## amorphous H50Si30N20 at 1.970 g/cm³
r2SCAN+rVV10 results
remark: a learned potential made the glass; this method failed its lab check; its conductivities tend to be low
Allen–Feldman thermal conductivity κ_AF at room temperature: 0.593 W m⁻¹ K⁻¹
thermal diffusivity coefficient at room temperature: 0.316 mm²/s

## amorphous Ti49Ta23Ge20Nb8 oxide
r2SCAN+rVV10 results
remark: a learned potential made the glass; this method failed its lab check; its conductivities tend to be low
Allen–Feldman thermal conductivity κ_AF at room temperature: 0.834 W m⁻¹ K⁻¹
thermal diffusivity coefficient at room temperature: 0.362 mm²/s

## amorphous S-Ge-Te (21 at.% Ge and 18 at.% Te, balance S)
r2SCAN+rVV10 results
remark: a learned potential made the glass; this method failed its lab check; its conductivities tend to be low
Allen–Feldman thermal conductivity κ_AF at room temperature: 0.154 W m⁻¹ K⁻¹
thermal diffusivity coefficient at room temperature: 0.121 mm²/s

## amorphous Si0.2C0.529N0.271:H (15 at.% H, 3.127 g/cc)
r2SCAN+rVV10 results
remark: a learned potential made the glass; the glass is under strong stress; the alloy has partly unmixed; this method failed its lab check; its conductivities tend to be low
Allen–Feldman thermal conductivity κ_AF at room temperature: 1.49 W m⁻¹ K⁻¹
thermal diffusivity coefficient at room temperature: 0.689 mm²/s